Computed values

cadmium hafnate (space group No. 161) by DFT-PBEsol → ρ_calc 8.925 g/cc, mean distance to the closest neighbouring atom 2.082 Å, cell length a 5.522 Å, unit-cell parameter c 14.33 Å, Cd-site bond length averaged over the 3 nearest neighbours 2.220 Å
K2CdH2Br2 (space group No. 123) by r2SCAN+D3(BJ) → ρ_calc 3.337 g/cc, mean distance to the closest neighbouring atom 2.583 Å, cell length a 4.287 Å, unit-cell parameter c 9.542 Å, Cd-site bond length averaged over the 4 nearest neighbours 2.144 Å